crystal	symmetry	case	method	remark	frequency of the lowest Γ-point optical mode (negative values denote imaginary frequencies) [cm-1]
YBa4SbSe8	Cmmm	-	MACE-MPA-0 (machine-learned potential)	-	-49.48
calcium platinum aluminum germanide (CaPtAl4Ge2)	R-3m	-	PET-OMat-S (machine-learned potential)	-	70.39
ordered Mg0.5Cd0.5Se0.5Te0.5	R3m	-	DFT-PBEsol	-	38.53
Hg3Ti9CN2	P-3m1	-	MACE-MPA-0 (machine-learned potential)	-	73.00
V4AuAlB2	P-6m2	-	DFT-PBEsol	-	87.72
tantalum titanium carbide (TaTiC)	R3m	-	SevenNet-l3i5 (machine-learned potential)	-	118.3
vanadium zirconium sulfide (VZrS4)	I-4	-	PET-OMat-S (machine-learned potential)	-	63.17
barium bismuth palladium oxide (BaBi2PdO5)	P4/mbm	-	SevenNet-0 (machine-learned potential)	-	-105.5
titanium molybdenum tantalum carbide (TiMoTaC3)	P3m1	-	MACE-MPA-0 (machine-learned potential)	-	71.17
cadmium tungsten selenide (CdWSe4)	P2/c	-	PET-OMat-S (machine-learned potential)	-	23.88
WZnAl2	I-4m2	-	PET-OMAD-S (machine-learned potential)	-	143.0
ordered Sn0.5Si0.5SSe	-	nanosheet	PET-OMat-S (machine-learned potential)	-	93.04
RuPd4PtSi3	Amm2	-	DFT (r2SCAN)	-	65.89
lanthanum scandium indium nitride (La2ScInN)	P4/mmm	-	PET-OMat-S (machine-learned potential)	-	71.50
TaCu2Al intermetallic	P6_3/mmc	-	PET-OMat-S (machine-learned potential)	-	93.33
Mn7Pt intermetallic	P4/mmm	-	SevenNet-0 (machine-learned potential)	not the ground state	49.93
Al2Sc2B3N7	Imm2	-	SevenNet-0 (machine-learned potential)	-	-80.50
FeRhPtAu5	Pmm2	-	DFT-PBEsol	-	62.17
Sc4GaC2Bi	P-6m2	-	PET-OMat-S (machine-learned potential)	-	55.12
GeSeTe	-	sheet, -1% biaxial strain in its plane	SevenNet-0 (machine-learned potential)	-	59.06
Ga4SiC4	P63mc	-	SevenNet-l3i5 (machine-learned potential)	-	49.34
yttrium scandium gallium nitride (YSc2Ga2N5)	I4/mmm	-	PET-OMat-S (machine-learned potential)	-	-163.5
lanthanum copper oxide (La3Cu2O7)	I4/mmm	-	CHGNet 0.3.0 (machine-learned potential)	-	-53.52
CoNiAl2	Fm-3m	-	EAM (force field)	-	167.4
CaLaNi4Ge4	P4/mmm	-	MACE-MPA-0 (machine-learned potential)	-	44.09
NiPd2Fe intermetallic	P4/mmm	-	DFT (r2SCAN)	-	131.9
scandium copper hafnium nitride (ScCuHf2N4)	Cmcm	-	PET-OMat-S (machine-learned potential)	-	-110.0
B4NP2As	Pm	-	DFT-PBEsol	-	153.8
GeSi4C5	P3m1	-	DFT-PBEsol	-	130.1
Cd7S2Se2Te3	C2/m	-	PET-OMat-S (machine-learned potential)	-	-39.91
ordered Hf0.5Ti0.5Ir3	Fm-3m	-	SevenNet-0 (machine-learned potential)	-	53.99
C18H10Cl2N2O4	P2_1/c	at 3 GPa	rVV10	-	49.55